Relaxed structures from a DFT study of antisite disorder in Al2La (Fd-3m); long-range order parameter 0.01, where 1 is ordered and 0 random

They can include metastable forms, forms that only their symmetry keeps from distorting, and reference structures, such as a clean host or a free molecule. Many lattices were held, and may come from another functional. Learned potentials proposed many of the starting structures, and made any amorphous part.

A periodic cell (136 Al and 68 La atoms), relaxed in PBEsol with the lattice free:
204
Lattice="3.9576 -12.6185 8.198 -12.551 -8.155 -3.3729 9.1354 -7.9208 -16.2599" pbc="T T T"
Al -1.829 -15.151 -18.125
Al -1.648 -17.695 -17.14
Al 0.552 -14.758 -17.051
Al 4.069 -10.906 -17.041
Al 1.3 -11.896 -16.607
Al -3.623 -15.075 -16.256
Al 0.877 -17.328 -16.248
La -1.555 -12.71 -15.641
La 8.352 -8.987 -15.491
Al -3.53 -17.648 -15.139
Al 3.462 -12.714 -15.007
Al 2.929 -9.99 -14.829
Al -1.335 -15.81 -14.74
Al 0.904 -14.135 -14.589
Al 5.627 -10.774 -14.594
La -0.702 -19.149 -14.376
Al 2.455 -18.535 -14.338
Al 1.074 -11.625 -13.8
La 9.379 -12.491 -13.492
Al 1.04 -16.476 -13.299
La -4.45 -14.998 -13.311
La 5.826 -13.756 -13.283
Al 8.111 -15.789 -12.954
La 2.344 -21.325 -12.876
Al 6.748 -8.461 -12.882
Al 2.802 -14.477 -12.814
Al -2.87 -12.342 -12.73
Al 4.128 -9.119 -12.501
La 4.475 -17.419 -12.175
Al 6.612 -10.96 -12.089
Al -5.23 -11.65 -12.034
Al 0.617 -23.674 -11.809
Al 1.17 -18.638 -11.764
La -1.932 -17.357 -11.776
Al 5.366 -20.596 -11.643
Al 5.289 -6.688 -11.636
La -0.191 -13.495 -11.515
La -1.055 -20.881 -11.175
La 10.686 -15.226 -11.213
La 2.801 -11.514 -10.935
La 2.046 -7.209 -10.743
Al 1.774 -16.289 -10.625
Al 4.109 -14.691 -10.555
La -4.019 -14.185 -10.383
Al 3.837 -22.534 -10.292
La 8.802 -12.074 -10.087
Al 5.748 -12.382 -10.035
Al 0.381 -25.589 -9.915
Al 9.232 -17.831 -9.754
La 7.135 -15.439 -9.794
La -7.185 -11.869 -9.714
La -2.902 -10.615 -9.665
Al 6.319 -18.607 -9.609
Al 0.223 -10.135 -9.649
La 5.491 -9.121 -9.575
La 3.251 -19.661 -9.538
La -5.167 -17.451 -9.457
La 4.62 -4.896 -9.373
Al 6.107 -21.421 -9.157
Al -0.938 -7.621 -9.217
La 0.999 -22.437 -8.864
Al 1.918 -14.234 -8.869
Al 0.265 -19.195 -8.844
Al -2.439 -18.972 -8.667
La -0.873 -16.113 -8.662
Al -2.762 -21.925 -8.609
Al 11.356 -18.788 -8.299
Al 4.842 -13.93 -8.174
Al -2.327 -13.41 -8.065
Al 2.325 -9.565 -8.126
Al -6.452 -14.67 -8.038
La 8.768 -20.492 -7.912
La 3.796 -16.779 -7.859
Al -3.48 -7.836 -7.885
Al -4.817 -12.677 -7.594
Al 4.445 -11.299 -7.572
Al 2.863 -6.894 -7.634
Al 4 -22.165 -7.497
Al -4.554 -20.202 -7.518
La 10.092 -15.986 -7.385
Al -3.896 -15.471 -7.331
La 7.656 -12.281 -7.288
La 0.203 -12.13 -7.251
Al -5.009 -10.083 -7.259
Al -1.067 -9.36 -7.289
Al 5.605 -6.896 -7.288
Al 5.36 -19.609 -7.202
Al 7.196 -17.454 -7.188
La -1.176 -24.612 -7.103
Al -1.018 -20.825 -6.959
La -8.004 -11.743 -6.667
Al -1.208 -6.665 -6.692
Al -0.536 -18.183 -6.528
Al 1.169 -15.327 -6.379
Al -6.113 -16.76 -6.32
Al 3.232 -13.487 -6.225
Al -9.288 -8.951 -6.204
Al 4.191 -8.808 -6.106
La 2.208 -19.847 -5.978
Al 10.433 -18.677 -5.838
Al -1.609 -14.808 -5.81
Al -2.789 -12.066 -5.775
La 0.979 -4.259 -5.815
Al 2.425 -10.914 -5.676
La -6.444 -7.69 -5.729
La 6.512 -14.676 -5.557
La -3.357 -22.329 -5.378
Al 7.239 -19.472 -5.363
La -3.536 -18.025 -5.384
Al 2.633 -23.021 -5.309
Al 3.533 -6.131 -5.164
La 1.125 -8.204 -5.132
Al 5.162 -21.485 -4.985
Al 5.239 -17.71 -5.001
Al 0.1 -22.242 -4.9
La -2.888 -8.857 -4.876
Al -8.563 -14.264 -4.717
Al -5.639 -10.74 -4.695
Al -1.153 -19.846 -4.476
Al 8.301 -17.016 -4.51
La -5.201 -14.112 -4.513
La 4.991 -11.161 -4.221
Al -0.851 -11.032 -4.082
La 1.179 -13.327 -3.947
La 0.016 -16.941 -3.807
La 3.366 -15.534 -3.705
Al -7.671 -12.022 -3.606
La -7.787 -17.214 -3.527
Al 3.105 -21.336 -3.362
Al -1.87 -13.709 -3.404
Al 3.834 -8.137 -3.299
Al -4.379 -6.604 -3.325
Al 2.964 -18.584 -3.19
Al -3.588 -11.576 -3.204
La -8.591 -9.002 -3.15
Al 1.888 -5.55 -3.123
La -1.38 -5.578 -2.979
Al 6.322 -16.058 -2.766
Al -4.308 -20.976 -2.682
Al 0.732 -20.185 -2.698
Al -2.98 -16.162 -2.654
Al -5.361 -8.988 -2.697
La 0.555 -2.384 -2.709
Al -1.596 -21.886 -2.62
Al -0.585 -8.811 -2.451
Al -4.86 -18.226 -2.38
La 1.918 -10.803 -2.308
Al -7.549 -14.211 -2.099
Al -6.482 -5.762 -2.007
Al -5.491 -15.718 -1.765
La 5.845 -12.812 -1.731
Al -3.046 -8.312 -1.506
Al 1.766 -7.724 -1.504
La -1.891 -19.004 -1.436
Al -3.607 -13.833 -1.303
Al -9.118 -11.898 -1.269
Al 2.311 -13.922 -1.131
La -5.981 -11.623 -0.967
Al 1.229 -18.009 -0.933
La -1.599 -11.317 -0.886
Al -3.701 -5.515 -0.693
La 4.398 -17.435 -0.622
Al -8.901 -16.241 -0.614
La -0.581 -15.143 -0.65
Al -5.922 -22.413 -0.518
La 1.646 -3.981 -0.417
Al -3.202 -21.733 -0.218
Al -6.637 -17.676 -0.246
Al -4.687 -19.657 -0.07
Al 6.872 -15.211 0.098
Al -1.53 -4.052 0.066
Al 3.372 -11.893 0.214
La -0.807 -6.973 0.229
Al 4.429 -14.428 0.396
La -5.601 -7.875 0.419
Al -5.686 -14.309 0.533
Al -8.37 -13.771 0.543
La -3.598 -16.708 0.683
Al -7.364 -20.258 0.84
Al 2.215 -15.787 0.914
Al 2.357 -6.607 1.04
La 1.002 -9.473 1.261
Al 5.711 -11.943 1.418
Al -2.659 -9.142 1.476
La -3.377 -12.422 1.567
La 0.746 -13.1 1.669
La 0.144 -17.694 2.074
La -8.89 -17.804 2.174
Al -6.403 -16.232 2.189
Al -5.479 -18.821 2.293
Al 3.402 -10.855 2.617
Al -1.552 -14.994 2.777
Al 3.669 -13.727 2.761
Al -4.233 -15.025 3.22
Al -7.391 -20.298 3.596
Al -2.642 -17.474 3.579
Al 1.792 -15.39 3.714
La -1.159 -10.934 3.859
La -5.533 -17.476 4.999
Al -0.321 -16.551 4.974
La 2.024 -12.26 5.125
Al -0.851 -13.761 5.229
Al -2.891 -15.675 5.466
Al 1.368 -14.983 6.511

A periodic cell (136 Al and 68 La atoms), relaxed in PBEsol with the lattice free:
204
Lattice="3.9619 -12.6234 8.2156 -12.5774 -8.1556 -3.3699 9.1479 -7.9032 -16.2641" pbc="T T T"
Al -1.89 -15.124 -18.146
Al -1.68 -17.683 -17.14
Al 0.449 -14.796 -17.014
Al 4.107 -10.897 -17.008
Al 1.429 -12.172 -16.605
Al 0.87 -17.346 -16.261
Al -3.677 -15.041 -16.267
La 3.49 -15.737 -15.809
La -1.56 -12.688 -15.67
La 8.361 -8.961 -15.522
Al -3.566 -17.617 -15.157
Al 3.5 -12.661 -14.899
Al -1.36 -15.79 -14.754
Al 2.918 -9.955 -14.823
Al 0.889 -14.112 -14.557
Al 5.638 -10.738 -14.553
La -0.727 -19.126 -14.36
Al 2.449 -18.524 -14.357
Al 1.033 -11.574 -13.844
La 9.363 -12.48 -13.487
Al 1.03 -16.467 -13.307
La -4.469 -14.973 -13.317
La 5.844 -13.754 -13.257
Al 8.128 -15.786 -12.977
La 2.372 -21.302 -12.87
Al 6.727 -8.453 -12.931
Al 2.807 -14.482 -12.787
Al -2.872 -12.31 -12.728
Al 4.102 -9.082 -12.505
La 4.47 -17.407 -12.182
Al 6.608 -10.941 -12.058
Al -5.24 -11.625 -12.035
Al 0.602 -23.626 -11.807
Al 1.164 -18.618 -11.756
La -1.944 -17.322 -11.79
Al 5.38 -20.577 -11.634
Al 5.297 -6.675 -11.648
La -0.192 -13.438 -11.491
La -1.062 -20.849 -11.16
La 10.69 -15.234 -11.199
La 2.798 -11.501 -10.987
La 2.026 -7.198 -10.745
Al 1.786 -16.266 -10.632
Al 4.123 -14.677 -10.535
La -4.035 -14.161 -10.389
Al 3.857 -22.529 -10.282
La 8.805 -12.029 -10.075
Al 5.739 -12.368 -10.017
Al 0.355 -25.55 -9.913
La 7.147 -15.425 -9.804
Al 9.217 -17.823 -9.743
La -7.21 -11.851 -9.715
Al 6.338 -18.601 -9.607
La -2.953 -10.595 -9.611
Al 0.199 -10.155 -9.65
La 5.467 -9.1 -9.573
La 3.26 -19.644 -9.533
La -5.183 -17.45 -9.468
La 4.636 -4.891 -9.375
Al 6.127 -21.404 -9.159
Al -0.966 -7.641 -9.203
Al 1.923 -14.225 -8.867
La 0.999 -22.402 -8.847
Al 0.277 -19.157 -8.83
Al -2.438 -18.932 -8.668
La -0.878 -16.089 -8.705
Al -2.756 -21.901 -8.584
Al 11.352 -18.756 -8.295
Al 4.887 -13.937 -8.152
Al -2.328 -13.411 -8.067
Al 2.322 -9.576 -8.136
Al -6.471 -14.681 -8.028
La 8.777 -20.475 -7.886
La 3.795 -16.768 -7.856
Al -3.522 -7.837 -7.822
Al -4.828 -12.694 -7.608
Al 4.464 -11.301 -7.567
Al 2.872 -6.91 -7.645
Al 4.039 -22.205 -7.516
Al -4.548 -20.161 -7.508
La 10.098 -15.953 -7.382
Al -3.905 -15.474 -7.34
La 7.673 -12.278 -7.279
Al -1.091 -9.371 -7.256
Al 5.611 -6.889 -7.284
Al 5.374 -19.597 -7.198
Al 7.2 -17.423 -7.179
La 0.201 -12.145 -7.247
La -1.174 -24.585 -7.086
Al -5.002 -10.142 -7.068
Al -1.02 -20.764 -6.942
Al -1.217 -6.68 -6.661
La -8.004 -11.743 -6.639
Al -0.488 -18.104 -6.513
Al 1.158 -15.358 -6.378
Al -6.122 -16.783 -6.313
Al 3.227 -13.517 -6.235
Al -9.282 -8.932 -6.212
Al 4.194 -8.812 -6.112
La 2.231 -19.813 -5.962
Al 10.425 -18.639 -5.831
Al -1.598 -14.833 -5.829
Al -2.791 -12.051 -5.797
La 0.975 -4.245 -5.809
Al 2.436 -10.926 -5.698
La -6.45 -7.633 -5.688
La 6.528 -14.655 -5.52
Al 2.585 -22.977 -5.375
La -3.362 -22.284 -5.355
La -3.511 -17.993 -5.391
Al 7.236 -19.432 -5.343
Al 3.54 -6.118 -5.181
La 1.128 -8.209 -5.115
Al 5.13 -21.452 -4.985
Al 5.23 -17.691 -4.987
Al 0.086 -22.203 -4.868
La -2.902 -8.868 -4.804
Al -8.599 -14.262 -4.682
Al -1.137 -19.796 -4.468
Al 8.333 -16.988 -4.495
La -5.223 -14.096 -4.517
Al -5.713 -10.658 -4.506
La 4.996 -11.17 -4.223
Al -0.839 -11.053 -4.086
La 1.182 -13.333 -3.953
La 0.015 -16.914 -3.752
La 3.372 -15.524 -3.658
Al -7.737 -12.036 -3.574
La -7.807 -17.209 -3.516
Al -1.862 -13.753 -3.409
Al 3.07 -21.369 -3.35
Al 3.856 -8.102 -3.293
Al -4.291 -6.53 -3.283
Al 2.953 -18.591 -3.152
Al -3.542 -11.624 -3.196
La -8.683 -9.035 -3.147
Al 1.907 -5.54 -3.126
La -1.355 -5.557 -2.938
Al 0.724 -20.191 -2.67
Al 6.337 -16.038 -2.727
Al -5.513 -8.771 -2.665
La 0.581 -2.365 -2.723
Al -1.612 -21.865 -2.615
Al -4.319 -21.022 -2.611
Al -2.994 -16.18 -2.642
Al -4.876 -18.264 -2.402
Al -0.601 -8.842 -2.413
Al -6.776 -6.334 -2.448
La 1.95 -10.785 -2.329
Al -7.542 -14.208 -2.052
Al -5.498 -15.74 -1.783
La 5.903 -12.743 -1.7
Al 1.758 -7.708 -1.502
La -1.892 -18.996 -1.419
Al -3.12 -8.451 -1.45
Al -3.626 -13.834 -1.313
Al -9.155 -11.914 -1.248
Al 2.254 -13.886 -1.113
La -5.949 -11.547 -1.025
Al 1.233 -18.022 -0.897
La -1.518 -11.401 -0.88
Al -3.735 -5.502 -0.674
La 4.417 -17.478 -0.591
Al -8.915 -16.237 -0.592
La -0.611 -15.162 -0.611
Al -5.892 -22.424 -0.499
La 1.624 -3.975 -0.409
Al -6.65 -17.687 -0.25
Al -3.131 -21.737 -0.154
Al -4.672 -19.666 -0.057
Al 6.875 -15.209 0.102
Al -1.571 -4.044 0.077
Al 3.387 -11.882 0.208
La -0.838 -6.972 0.218
Al 4.409 -14.436 0.35
Al -5.735 -14.274 0.476
Al -8.406 -13.77 0.584
La -3.628 -16.671 0.698
Al -7.37 -20.254 0.84
Al 2.225 -15.794 0.903
Al 2.358 -6.592 1.057
La 1.008 -9.464 1.254
Al 5.721 -11.962 1.437
Al -2.689 -9.166 1.448
La -3.397 -12.432 1.57
La 0.771 -13.089 1.687
La 0.161 -17.669 2.097
La -8.881 -17.807 2.205
Al -6.411 -16.196 2.179
Al -5.511 -18.798 2.273
Al 3.41 -10.847 2.627
Al 3.704 -13.722 2.749
Al -1.541 -14.945 2.792
Al -4.21 -15.047 3.308
Al -7.392 -20.31 3.593
Al -2.633 -17.397 3.557
Al 1.83 -15.391 3.73
La -1.163 -10.946 3.85
La -5.556 -17.499 4.998
Al -0.312 -16.504 4.991
La 2.029 -12.239 5.125
Al -0.867 -13.751 5.277
Al -2.892 -15.797 5.591
Al 1.39 -14.958 6.511

A periodic cell (136 Al and 68 La atoms), relaxed in PBEsol with the lattice free:
204
Lattice="9.0012 -12.5516 3.5796 -17.2538 -3.378 4.5195 0.8807 -8.3973 -16.1877" pbc="T T T"
Al -0.194 -10.731 -14.553
La 2.251 -12.68 -13.805
Al -1.775 -8.684 -13.8
Al 4.09 -15.581 -13.165
La -7.962 -11.401 -13
La 6.88 -18.557 -12.866
Al -3.4 -14.237 -12.554
Al 0.632 -7.639 -12.278
La 1.236 -16.399 -12.069
La -12.476 -11.943 -11.78
Al 0.119 -10.721 -11.836
Al 2.014 -19.38 -11.717
Al -5.175 -12.438 -11.717
Al 9.283 -20.415 -11.635
Al 4.091 -17.785 -11.509
Al -2.326 -12.084 -11.529
Al 6.112 -15.952 -11.401
Al -7.828 -15.815 -11.349
Al -1.167 -18.136 -11.184
Al -1.576 -15.454 -11.02
La -4.839 -9.412 -11.032
Al 0.423 -13.427 -10.896
La -2.387 -7.569 -10.92
Al 2.613 -11.63 -10.733
Al -12.194 -14.989 -10.614
Al -7.387 -13.348 -10.544
Al 2.685 -21.357 -10.165
Al 4.962 -19.897 -10.015
La -4.016 -19.245 -10.012
La 3.342 -14.774 -9.984
Al -9.902 -16.318 -9.926
La -4.635 -15.166 -9.891
Al 7.932 -18.442 -9.827
La -9.17 -10.579 -9.8
La -7.575 -18.409 -9.459
Al -1.598 -10.557 -9.461
La 1.333 -8.89 -9.499
Al 6.286 -14.304 -9.283
Al -3.988 -12.006 -9.2
Al 5.64 -17.264 -9.098
Al -1.754 -13.581 -9.04
La -10.307 -13.235 -9.031
Al -12.262 -10.584 -9.033
Al 0.44 -15.295 -8.889
La -14.372 -13.055 -8.825
Al -6.884 -8.741 -8.846
La 2.518 -18.191 -8.685
Al 3.799 -10.551 -8.486
La -1.56 -17.611 -8.27
Al -3.018 -6.089 -8.155
Al -11.249 -8.322 -8.053
La -2.004 -21.268 -7.885
La 1.056 -12.239 -7.861
Al 1.081 -20.795 -7.835
La -7.401 -15.365 -7.774
La -6.828 -11.73 -7.747
La -11.682 -16.19 -7.485
Al 1.314 -6.201 -7.473
Al 4.332 -13.129 -7.412
La -4.052 -8.991 -7.379
La -0.811 -8.569 -7.194
Al -7.633 -20.678 -7.133
Al -4.539 -16.747 -7.115
Al -4.457 -13.756 -6.904
Al -2.138 -11.886 -6.934
Al -8.79 -9.032 -6.932
Al -9.057 -17.832 -6.831
Al -10.608 -11.002 -6.816
La -4.485 -20.053 -6.615
Al -6.806 -7.238 -6.609
La 8.546 -17.785 -6.466
Al 5.259 -16.862 -6.493
Al -12.413 -13.226 -6.433
La -13.71 -9.9 -6.361
Al 2.269 -9.597 -6.45
Al -5.799 -22.702 -6.174
La 2.352 -15.542 -6.167
La -1.648 -15.115 -6.157
Al -9.398 -13.519 -6.085
Al -6.688 -18.092 -5.824
Al -10.866 -6.846 -5.808
Al 3.527 -18.998 -5.651
La -1.341 -5.589 -5.604
Al -6.278 -9.536 -5.292
Al -2.907 -17.872 -5.211
Al -6.769 -13.561 -5.165
La 0.119 -18.771 -5.089
Al 2.85 -11.97 -5.149
Al -8.359 -11.222 -4.959
Al -8.451 -16.003 -4.857
Al 4.96 -13.981 -4.93
Al 0.582 -13.384 -4.877
Al 1.294 -7.616 -4.926
Al -11.017 -9.357 -4.561
Al -6.724 -20.752 -4.538
Al -2.667 -8.39 -4.51
Al -8.89 -19.185 -4.441
Al -11.043 -15.014 -4.388
Al 6.67 -15.976 -4.255
Al -11.296 -12.127 -4.311
La -0.118 -10.467 -4.276
La -3.969 -11.595 -4.24
Al -8.523 -8.381 -4.25
Al 3.41 -9.231 -4.049
La -13.837 -7.389 -3.958
La -5.264 -16.1 -3.692
La -6.048 -6.642 -3.644
Al -4.396 -19.327 -3.526
Al 0.174 -4.072 -3.468
Al 0.625 -15.678 -3.399
Al -1.674 -13.839 -3.344
Al -1.87 -16.625 -3.163
Al 2.834 -13.981 -3.223
Al -8.908 -13.618 -3.247
Al 3.317 -6.606 -3.2
La -3.098 -3.471 -3.192
La 3.664 -17.006 -2.984
Al 4.729 -11.943 -3.01
Al -6.954 -10.245 -2.665
Al -3.076 -6.491 -2.655
Al -6.872 -18.739 -2.619
Al -6.251 -12.935 -2.619
Al -9.692 -10.951 -2.619
Al -4.526 -8.895 -2.614
La -10.496 -6.643 -2.644
Al -0.201 -1.576 -2.615
Al 2.399 -11.019 -2.298
Al 5.45 -14.447 -2.224
La -9.601 -17.16 -2.091
Al 0.623 -12.985 -2.135
La -12.901 -10.437 -2.06
Al -2.065 -9.468 -2.08
La -0.018 -6.848 -1.855
Al 0.435 -17.973 -1.743
Al 8.118 -14.903 -1.642
Al -1.794 -12.037 -1.45
Al -7.412 -14.898 -1.358
La -11.553 -13.873 -1.415
Al -3.419 -17.283 -1.064
Al 0.339 -10.048 -1.079
Al -7.723 -6.084 -1.092
Al -5.278 -4.768 -1.088
Al -9.679 -3.999 -1.056
La -14.929 -5.615 -1.022
La 4.108 -8.623 -0.89
Al -0.305 -3.744 -0.745
Al -6.174 -17.003 -0.481
La -4.224 -14.206 -0.494
La -4.642 -10.942 -0.48
La -8.915 -8.895 -0.465
Al -15.144 -8.547 -0.512
Al -2.66 -4.758 -0.495
La -1.035 -15.17 -0.373
Al -5.664 -7.821 -0.357
La 6.494 -12.057 -0.274
Al -2.789 -7.685 -0.245
La 3.372 -13.031 -0.071
La -8.294 -12.123 0.044
Al -12.504 -7.793 -0.018
Al -7.924 -19.093 0.297
Al 0.317 -12.25 0.417
La 1.79 -16.033 0.485
Al -7.494 -3.992 0.485
Al -11.505 -10.994 0.68
La -9.403 -16.046 0.85
Al 3.635 -5.791 0.751
Al -0.71 -8.677 1.033
Al 1.328 -7.06 1.092
Al -4.326 -5.99 1.086
Al -2.215 -12.337 1.215
La -9.765 -6.495 1.235
La -11.901 -4.328 1.216
Al -6.67 -14.565 1.289
Al -3.253 -16.717 1.526
La 2.29 -10.059 1.521
Al -6.472 -9.671 1.546
Al -10.814 -13.406 1.636
La -4.771 -2.775 1.726
La -1.466 -5.54 2.227
La -7.039 -6.406 2.427
La -3.616 -8.738 2.594
Al -0.832 -10.73 2.737
La -14.52 -7.088 2.745
Al -2.41 -14.425 2.757
La 6.341 -13.746 2.83
Al -8.627 -9.144 2.758
La -4.886 -12.196 2.926
Al -10.095 -11.255 2.883
La 0.711 -13.697 3.03
Al -8.509 -13.528 2.955
Al -4.955 -15.279 3.073
La -11.53 -8.54 3.151
Al -7.699 -15.882 3.512
Al 3.484 -12.227 3.596
Al -10.708 -5.511 4.132
Al -7.626 -11.433 4.187
Al -6.383 -9.029 4.202
Al -16.361 -4.797 4.337
Al -10.078 -12.421 5.206
Al -5.878 -16.555 5.348
La -1.467 -12.592 5.434
Al -4.443 -14.086 5.489
Al -11.609 -10.532 6.345
La -7.628 -14.065 6.377

A periodic cell (136 Al and 68 La atoms), relaxed in PBEsol with the lattice free:
204
Lattice="-0.1923 16.8092 0.2301 4.4666 -4.479 -16.2732 -16.7026 -4.067 -3.8794" pbc="T T T"
La -11.906 4.054 -19.826
Al -8.678 3.415 -19.013
Al -12.695 7.282 -18.807
Al -6.612 -2.729 -18.68
Al -5.95 2.955 -18.472
Al -6.132 -6.263 -18.405
Al -11.041 -7.164 -18.256
Al -11.132 -2.203 -18.194
Al -9.992 -4.612 -17.755
La -9.856 6.394 -17.614
La -5.044 -0.204 -17.465
La -12.928 0.432 -17.334
Al -12.846 5.199 -17.047
Al -8.664 9.425 -16.938
Al 1.134 -2.25 -16.837
Al -7.581 4.504 -16.765
La -0.689 9.127 -16.827
La -1.9 -3.813 -16.739
La -12.882 -4.786 -16.551
La -1.711 -0.47 -16.559
Al -9.882 -0.283 -16.576
Al -7.594 -4.719 -16.487
La -10.488 2.825 -16.53
Al -7.635 -1.865 -16.444
Al 0.35 2.028 -16.431
La -6.342 7.435 -16.404
Al -5.144 -3.189 -16.294
La -7.084 1.531 -16.054
Al 1.02 -4.982 -16.04
Al 3.06 2.372 -15.93
Al -5.127 4.313 -15.778
Al -10.266 -6.193 -15.612
La -1.97 5.162 -15.615
Al 1.233 4.574 -15.507
La -12.55 8.204 -15.54
Al 2.03 9.467 -15.355
Al -13.37 3.229 -15.301
Al -3.352 8.039 -15.228
Al -3.909 2.049 -15.125
La -5.032 10.661 -15.134
La -10.267 -3.05 -15.035
Al 2.79 -3.033 -14.625
Al -9.272 7.724 -14.549
Al -5.739 -1.167 -14.419
Al -1.337 2.138 -14.423
Al -11.259 -0.131 -14.321
Al -8.06 10.106 -14.344
Al -8.417 -0.699 -14.223
La 0.531 -0.606 -14.187
Al -0.199 -3.669 -14.038
La -1.307 10.173 -14.003
Al -9.473 1.78 -13.829
Al 1.554 2.233 -13.815
La -11.521 5.344 -13.825
Al -4.855 6.289 -13.72
Al -13.917 -6.663 -13.637
La -7.901 4.702 -13.603
La -7.4 -3.801 -13.474
La -3.334 -3.421 -13.497
Al -12.613 -4.245 -13.433
La 0.918 7.372 -13.387
Al 1.639 11.274 -13.25
Al -2.218 6.854 -13.118
La -3.1 -0.132 -13.002
Al 0.122 4.258 -12.851
Al -14.012 7.38 -12.891
La -6.433 1.657 -12.807
La -12.518 2.082 -12.592
Al -3.848 9.054 -12.597
La -10.873 9.929 -12.334
Al 1.645 -2.964 -12.181
La -3.119 3.716 -12.084
Al -9.626 6.823 -12.005
La -6.911 8.44 -11.983
Al -10.439 -3.727 -11.927
Al -0.466 1.747 -11.874
Al -0.926 -2.337 -11.831
Al -5.323 11.287 -11.822
La -12.813 -1.475 -11.465
La -9.392 -0.679 -11.404
Al -9.337 2.597 -11.398
Al -13.442 5.034 -11.383
Al -5.839 5.261 -11.406
Al -1.414 8.547 -11.214
Al 0.999 -0.534 -11.106
Al 2.198 9.71 -11.129
La 2.578 2.265 -10.968
Al -0.951 5.919 -10.989
Al -12.802 -4.916 -10.872
Al 1.752 5.303 -10.93
Al -3.847 6.92 -10.934
Al -12.216 7.369 -10.942
La -5.527 -2.33 -10.481
La -0.217 11.483 -10.487
Al -4.634 1.18 -10.429
Al -8.355 -3.878 -10.324
Al -2.619 -3.559 -10.129
Al -7.113 0.681 -9.876
Al -7.274 3.5 -9.941
Al -7.938 6.146 -9.9
Al -11.471 1.156 -9.844
Al -9.901 7.95 -9.771
La -1.939 -0.091 -9.701
Al -13.425 2.924 -9.582
La -10.785 4.714 -9.62
La -3.708 9.875 -9.463
Al -10.689 -2.611 -9.417
Al 0.102 -2.542 -9.343
Al -6.566 11.278 -9.307
Al -10.872 11.637 -9.318
La 0.845 7.741 -9.077
Al -3.145 2.798 -8.98
Al -13.852 6.499 -8.995
Al -6.728 8.505 -8.942
La -0.177 3.809 -8.826
Al -9.256 1.927 -8.739
Al -2.207 6.769 -8.73
Al -8.97 10.071 -8.719
Al -7.826 -1.558 -8.565
Al -13.471 -0.183 -8.529
La -5.191 5.666 -8.344
La -13.402 -3.472 -8.128
Al -5.037 -0.12 -8.119
La 1.255 0.136 -8.098
Al -5.598 2.537 -7.91
La -12.23 9.2 -7.93
Al -3.531 -2.428 -7.825
Al -15.453 1.526 -7.776
Al -14.456 4.291 -7.576
Al -1.497 12.335 -7.466
Al 0.751 10.628 -7.39
La -10.519 -0.534 -7.255
Al -1.025 -1.677 -7.131
Al -1.441 1.611 -6.993
Al -7.577 0.695 -6.914
Al -2.753 4.239 -6.868
La -8.853 7.328 -6.891
Al -5.205 8.488 -6.876
La -9.203 12.734 -6.891
Al 1.742 5.035 -6.692
Al -15.69 9.804 -6.696
La -12.144 2.202 -6.559
La -8.079 3.848 -6.636
Al -7.343 10.089 -6.619
Al -0.595 6.293 -6.533
La -1.92 9.172 -6.545
La -11.582 5.254 -6.43
La -4.713 11.607 -6.395
La 1.542 13.479 -6.41
Al -3.19 -0.379 -6.045
Al 1.173 2.397 -5.962
Al 1.034 8.461 -6.011
Al -9.961 9.998 -5.878
La -6.131 -1.929 -5.796
Al -13.566 -0.634 -5.828
La -14.358 6.791 -5.634
Al -11.998 11.551 -5.615
Al -11.731 -2.703 -5.383
Al -5.113 3.98 -5.437
Al -5.525 1.213 -5.313
Al -0.818 3.953 -5.113
La -3.43 6.698 -5.128
La -14.799 -4.053 -4.991
La -15.524 3.153 -5.014
Al -6.564 6.27 -4.984
Al -3.033 2.164 -4.912
Al -11.421 7.924 -4.885
Al -13.666 9.786 -4.666
Al -9.235 -1.954 -4.628
La -2.25 13.62 -4.523
Al -5.953 9.024 -4.405
Al -7.284 11.675 -4.444
La -0.375 -0.154 -4.31
Al -11.172 -0.108 -4.255
Al -10.032 3.298 -4.257
La -16.495 -0.492 -4.059
Al -9.282 5.885 -4.117
Al -8.752 8.709 -4.012
Al -0.551 7.637 -3.939
La -0.085 10.768 -3.855
Al -9.876 12.05 -3.737
Al -13.5 1.203 -3.616
Al -5.044 12.864 -3.482
La -8.2 0.789 -3.432
Al -7.308 4.013 -3.358
Al -13.334 -1.622 -3.33
Al 0.846 2.781 -3.276
La -12.79 4.592 -2.964
La -3.849 -0.424 -2.913
Al -4.899 2.603 -2.859
Al -4.949 5.346 -2.878
Al -11.372 10.042 -2.894
Al -12.374 12.659 -2.915
Al -1.708 2.203 -2.706
La -3.274 8.557 -2.426
La -1.961 5.144 -2.255
Al -5.917 10.66 -2.225
La -7.859 13.562 -1.964
La -7.19 7.272 -1.84
Al -8.619 10.265 -1.799
Al -1.333 14.681 -1.492
La -2.907 11.612 -1.228
Al -1.249 0.431 -0.97
Al -0.761 9.543 -0.519
